Calculated properties

* Pt<sub>2</sub>AuGa<sub>2</sub>(100) (P4/mbm, #127), 3.7 Å slab: MS-B86bl (remark: doubtful) work function 4.72 eV
* Sc3Mn2PdGe3 (Amm2): HSE06 hybrid DFT (remark: not the ground state) density of states within about 0.2 eV of the Fermi level 0.240 states/eV per atom, spin polarisation near the Fermi level 26.13 %, largest spin moment on one atom 3.881 μB
* Mg<sub>2</sub>Sc<sub>3</sub>Ni<sub>3</sub> (P6<sub>3</sub>/mcm, #193): r2SCAN meta-GGA density of states within about 0.4 eV of the Fermi level 0.755 states/eV per atom
* Y<sub>4</sub>Ru<sub>3</sub>In (P4/mmm, #123), gallium replacing indium (GaIn), on 1 of 4 sublattice sites: rMS-RPBEl density of states within about 0.4 eV of the Fermi level 0.547 states/eV per atom
* Ti3Fe (Pm-3n): EAM (force field) shear modulus (Hill average) 41.71 GPa, Young's modulus (Hill average) 112.5 GPa, elastic constant C11 260.0 GPa, elastic constant C12 55.34 GPa, elastic constant C44 20.52 GPa, highest zone-centre vibration of the computed cell 450.7 cm⁻¹
* Si<sub>4</sub>CGe<sub>3</sub>(100) (I-42m, #121), 10.5 Å slab: DFT (PBEsol) surface energy 1.39 J/m²
* Sr<sub>4</sub>TiCoO<sub>8</sub> (Cmmm, #65), neutral oxygen interstitial (O<sub>i</sub>), 28-atom supercell: r2SCAN meta-GGA largest spin moment on one atom 0.817 μB
* Sc2In3GaN6 (P3m1), Mg substituting for In (site 1 of 3), 1 in 9: DFT (PBEsol) (remark: doubtful) substitution energy -1.14 eV
* Mo<sub>2</sub>S<sub>3</sub>Se (R3m, #160), arsenic replacing selenium (AsSe) (site 1 of 2), on 1 of 6 sublattice sites: r2SCAN meta-GGA (remark: doubtful: it includes the strain energy of another functional's geometry) substitution energy 1.58 eV
* MnAu<sub>6</sub>Ag<sub>2</sub>(001) (C2/m, #12), 16.4 Å slab: HSE06 hybrid DFT calculated band gap 0.00 eV
* hexagonal LaBr<sub>3</sub>, neutral bromine vacancy (VBr), 24-atom supercell: r2SCAN meta-GGA mean outward shift of the defect site's first shell of neighbours -0.040 Å, largest shift of a host atom 0.265 Å
* V<sub>5</sub>Al<sub>2</sub>(100) (C2/m, #12), 9.1 Å slab: OFR2 work function 3.87 eV
* Zr2TiPdTe8, neutral Ti-on-Zr antisite (site 2 of 2) in a sheet, 36-atom cell: DFT-LDA calculated gap between filled and empty levels 0.000 eV
* Hf<sub>2</sub>MoSi<sub>2</sub> (P4/mbm, #127): r2SCAN meta-GGA density 10.19 g/cm³, mean distance to the nearest neighbour 2.541 Å, lattice constant a 6.655 Å, lattice constant c 3.747 Å, mean distance from Mo to its 4 nearest neighbours 2.620 Å
* In<sub>5</sub>P<sub>4</sub>As(100) (I-4, #82), 4.7 Å slab: r2SCAN meta-GGA work function 4.45 eV
* CsPb<sub>2</sub>F<sub>5</sub>(100) (I4/mmm, #139), 4.7 Å slab: HSE06 hybrid DFT (remark: doubtful: the cells may differ in a second way, such as a distortion that only some of them made, so their differences needn't come from the stated change) electron affinity 0.83 eV